Crystal & System & Method & Remark & Impurity segregation energy with respect to the substitutional position in bulk Ru (negative = attractive) [eV] \\
\hline
Ti impurity at the hcp-Ru Σ13(31-40)[0001] STGB & one solute per 0.83 nm² of GB, occupying the most loosely packed Ru site & r²SCAN & this method missed its lab check & -0.81 \\